| compound | case | functional | remark | initial-state In 1s binding energy relative to the average for indium in the defect-free film [eV] | initial-state chemical shift of the In 1s XPS binding energy from the same atom's defect-free value [eV] |
|---|---|---|---|---|---|
| InGaZnO4 (amorphous, quench rate = 3 K/ps) | In atom (bonded to 6 O; 3.25 Å from the defect) at an O vacancy (charge +2; the missing O was bonded to 3 Ga; nearest metals Ga at 1.7 Å, Ga at 2.1 Å, Ga at 2.7 Å, Ga at 2.7 Å and In at 3.3 Å) | DFT-r2SCAN | not checked against measurements; a learned potential made the glass; includes a lasting rearrangement of the glass; without the cell's charged background, about 0.2 eV higher per unit of positive charge; with the core hole its sign may differ | -0.14 | 0.12 |